Simulation summary

Calculations on the post-reaction complex for the gas-phase silyl transfer RuCl2(CO)3 + Si2H6 → Ru(SiH3)Cl(CO)3 + SiH3Cl (singlet state) with PBE0-D3(BJ)//ωB97X-D3(BJ) (remark: not checked against measurements) yield an enthalpy minus the summed enthalpies of the isolated reactants, all at 298 K of -151.8 kJ/mol.
Calculations on the reaction Ir(C2H4)2Cp(g) + 37/2 O3(g) → Ir(s) + C2H4(g) + 7 CO2(g) + 37/2 O2(g) + 9/2 H2O(g) with optB88-vdW//rev-vdW-DF2 (remark: this method missed its lab check, putting depositions too far uphill) yield a reaction energy (electronic) of -64.69 eV, a Gibbs free energy change at 200 °C for gaseous reactants and products each at 1 bar of -72.33 eV, a Gibbs free energy change at 300 °C for gaseous reactants and products each at 1 bar of -73.99 eV and a Gibbs free energy change at 400 °C for gaseous reactants and products each at 1 bar of -75.61 eV.
With ωB97M-V//ωB97X-D3(BJ), we obtain for gaseous NbF3 (name: niobium trifluoride) (remark: not checked against measurements; a ground state's spin is unsure) a VIE of 8.75 eV, an IP_ad of 8.33 eV, an electron affinity at the fixed neutral geometry of 0.98 eV, an AEA of 1.06 eV and a VDE of the anion of 1.13 eV.
With r2SCAN-D4//PBE0-D3(BJ), we obtain for the gas-phase reaction GeMe3(OiPr) → GeHMe3 + Me2CO (remark: not checked against measurements) a one-step activation enthalpy at 298 K of 231.5 kJ/mol.
With hybrid DFT (HSE06), we obtain for C on O's site next to a vacancy of O in HfO2 (Pca21) (in its lowest form at each charge) (remark: not checked against measurements) an algebraically smallest eigenvalue of P_ij, the elastic dipole tensor, in the 0 charge state (positive if the crystal expands) of -4.7 eV, a second-largest principal component of the elastic dipole tensor for charge state 0 (positive if the defect expands the lattice) of 9.1 eV and a largest principal value of the elastic dipole tensor in charge state 0 (positive for lattice expansion) of 15.0 eV.
With RPBE//rev-vdW-DF2, we obtain for N(CH3)3* on Cu(111) (surface cell area 0.9 nm²) an integral adsorption energy per adsorbate at 1.1 nm⁻² (negative if bound) of 0.18 eV and an integral adsorption energy per adsorbate at 2.2 nm⁻² (negative if bound) of 0.34 eV.
Calculations on Ni(dmap)2 adsorbed on Ni(111) (dmap: 1-dimethylamino-2-propoxide) with r2SCAN+rVV10//rev-vdW-DF2 (remark: the same calculation in rev-vdW-DF2 missed its lab check on binding energies) yield an adsorption Gibbs free energy ΔG_ads(T, p) at T = 200 °C and p = 10 Pa, harmonic approximation of -1.61 eV, an adsorption Gibbs free energy ΔG_ads(T, p) at T = 300 °C and p = 10 Pa, harmonic approximation of -1.32 eV and an adsorption Gibbs free energy ΔG_ads(T, p) at T = 400 °C and p = 10 Pa, harmonic approximation of -1.03 eV.
With r2SCAN-D4//ωB97X-D3(BJ), we obtain for the gas-phase dissociative ionization e⁻ + AsH2(SiMe3) → AsH(SiMe3) + H⁺ + 2 e⁻ (remark: not checked against measurements) a 0 K thermochemical threshold energy of 16.66 eV.
Calculations on a single gas-phase pair of neutral Ca and W atoms (lowest state found, E(AB) − E(A) − E(B)) with scalar-relativistic Hartree-Fock (remark: not checked against measurements; lacks spin-orbit coupling, which matters here) yield a potential energy of interaction with the atoms 1 Å apart of 149.2 eV, a potential energy of interaction with the atoms 1.1 Å apart of 97.84 eV, a potential energy of interaction with the atoms 1.2 Å apart of 66.07 eV, a potential energy of interaction with the atoms 1.3 Å apart of 45.15 eV, a potential energy of interaction with the atoms 1.4 Å apart of 30.96 eV and a potential energy of interaction with the atoms 1.5 Å apart of 21.53 eV.
Calculations on gaseous GeF4(NMe3) (name: tetrafluoro(trimethylamine)germanium) with ωB97M-V without VV10//ωB97X-D3(BJ) yield an electric dipole moment of 7.03 D.
With CCSD(T)//ωB97X-D3(BJ), we obtain for the gas-phase ion-pair formation e⁻ + NtBu → (CH3)2CN⁺ (rearranged) + CH3⁻ + e⁻ (parent molecule: tert-butylnitrene) (remark: not checked against measurements) a 0 K thermochemical threshold energy of 6.95 eV.
Calculations on C on O's site in α-Al2O3 (R-3c) (charge -1, spin 1/2, about C2 symmetry, nucleus: O with 4 Al at 1.86 to 1.94 Å, 2.9 Å from the atom with the most spin, mean of 2 alike) with DD-PBE0 on HSE06 geometries yield an isotropic ¹⁷O HFCC of -10.6 MHz, an anisotropic ¹⁷O hyperfine coupling constant b (A∥ = a + 2b) of -2.56 MHz, an e²qQ/h for ¹⁷O of 2.23 MHz and an atomic spin population (Voronoi partitioning) of 0.016 electrons.
With LAK on r2SCAN geometries, we obtain for an O atom (bonded to 1 In and 2 Ga; 3.93 Å from the defect) at an O vacancy holding one H (charge +1; as H on metal; the missing O was bonded to 1 Ga and 3 Zn; nearest metals Zn at 1.7 Å, Zn at 1.9 Å, Zn at 2.1 Å, Ga at 2.7 Å and In at 3.5 Å) in amorphous In-Ga-Zn oxide (In:Ga:Zn = 1:2:1) (remark: such values missed their lab check; a learned potential made the glass) a ¹⁷O C_Q of 4.33 MHz.
With HSE06 on r2SCAN geometries, we obtain for an O atom (neighbours Zn at 1.91 Å (which has 3 O), Zn at 1.98 Å (4 O), Zn at 1.99 Å (4 O), Zn at 2.05 Å (4 O); 2.8 Å from the defect) at an O vacancy (charge +1; the missing O was bonded to 1 Ga and 2 Zn; nearest metals Ga at 1.7 Å, Zn at 1.9 Å, Zn at 2.0 Å, Ga at 3.1 Å and Zn at 3.2 Å) in a-GaZnO (Ga:Zn = 1:5) (remark: not checked against measurements; a learned potential made the glass; this form is never the stable one in HSE06) a ¹⁷O isotropic hfcc of -31.7 MHz, a principal ¹⁷O hyperfine coupling constant of smallest magnitude of -20.8 MHz, a principal ¹⁷O HFCC (middle in magnitude) of -21.0 MHz and a largest-magnitude principal value of the ¹⁷O hyperfine tensor of -53.2 MHz.
With hybrid DFT (HSE06), we obtain for Cr-for-Mo substitution in a freestanding 2H-phase MoTe2 monolayer (remark: a hybrid suits the metal reservoir poorly; a lower bound, as the guest's own compounds aren't counted; not checked against measurements) a neutral defect formation energy (Mo-rich, Cr from bcc Cr) of 0.95 eV and a neutral defect formation energy (Te-rich, Cr from bcc Cr) of -0.05 eV.
With hybrid DFT (HSE06), we obtain for the Cl_O defect in melt-quenched amorphous InGaZnO4 (quench rate: 270 K/ps) (mean over sites, Fermi level at the conduction band minimum, against ½Cl2 and ½O2) (remark: a learned potential made the glass; not checked against measurements) a formation energy at charge +1 of 2.10 eV.
With PBEsol on rescaled r2SCAN geometries (VASP), we obtain for bismuth on a germanium site at a coherent twin boundary (CTB) on (111) in germanium (Fd-3m, no. 227) (net charge +1, measured from its energy on the bulk site) (remark: not checked against measurements) an E_site at d = 1.2 Å from the fault center (hexagonal layer) of -0.071 eV and a site energy ΔE in a cubic (ABC) stacking environment, 2.1 Å from the central plane of the planar defect of -0.020 eV.
With r2SCAN+rVV10, we obtain for Ca and Ge co-doped wurtzite AlN (12.5% and 12.5% of cation sites, respectively) (fully relaxed, single Al36Ca6Ge6N48 SQS) a c-axis longitudinal acoustic velocity with piezoelectric stiffening of 9.65 km/s.
With ωB97M-V/SMD//B3LYP-D4, we obtain for the first transition state in the aqueous cleavage of the Hf-O bond of Hf(OH)3-OTi(OH)3 (a cluster model of doped or mixed HfO2) by F⁻ (3 further explicit waters, etchant at 1 mol/L, a path on which the metal first binds the new group; at this point: Hf-F forms) a Wiberg bond order (WBO) of the hafnium–oxygen bond to the leaving group of 0.66, an intrinsic atomic orbital (IAO) charge on the Hf center of 1.76 e, a leaving-oxygen IAO charge of -0.78 e and a Wiberg index for the partially formed Hf-F bond of 0.06.
Calculations on the reactant complex of the gas-phase oxidative addition Ir(C2H4)Cp + H2O → IrH(C2H4)Cp(OH) (singlet state) with r2SCAN-D4//ωB97X-D3(BJ) (remark: not checked against measurements) yield an enthalpy minus the summed enthalpies of the isolated reactants, all at 298 K of -60.6 kJ/mol.
With optB86b-vdW, we obtain for a 5-layer stack of MoS2 in AbA BcB CbC BaB AcA stacking (sites lettered from the bottom, anions in capitals) (remark: not checked against measurements) an E_VBM − E_vac (top side) of -5.590 eV and a conduction band edge with respect to the vacuum level above the slab of -4.638 eV.
With r2SCAN ΔSCF, we obtain for a Ga atom (with a share of the trapped electrons; neighbours O at 2.01, 2.03 and 2.05 Å; nearest metal Zn at 2.62 Å; 1.45 Å from the defect) at an O vacancy (charge 0; the missing O was bonded to 1 In, 1 Ga and 1 Zn; nearest metals Ga at 1.4 Å, Zn at 1.5 Å, In at 2.8 Å, Ga at 3.3 Å and Zn at 3.5 Å) in amorphous 1:1:4 indium-gallium-zinc oxide (remark: not checked against measurements; a learned potential made the glass) a core-electron binding energy shift ΔCEBE of Ga 2p from the Ga mean in the defect-free film of -0.38 eV.
With PBE0-D3(BJ)/SMD//B3LYP-D4, we obtain for Hf-O bond breaking by acid hydrolysis (H3O⁺, aqueous) in the Hf(OH)2F-OHf(OH)3 cluster model of HfO2 (3 additional explicit water molecules, 1 M etchant, hydrolysis) (remark: this method missed its lab check; the metal has fewer neighbors than in many solids, so may react far more easily than its film; the metal may hold too few waters; ωB97M-V's barriers on metals are below measured ones; forms with a further bridge, which can be much lower, were left out) a free energy of activation ΔG_act (25 °C, max. rise from reactants or any prior minimum) of 57.1 kJ/mol and a log10 k (Eyring, per bond, k in s⁻¹, 25 °C, 1 M etchant) of 2.8.
With PBE0-D3(BJ)//ωB97X-D3(BJ), we obtain for the gas-phase ion-pair process e⁻ + Mo(PF3)4 → Mo(PF3)3⁺ + PF3⁻ + e⁻ (remark: not checked against measurements) a 0 K thermochemical threshold energy of 9.89 eV.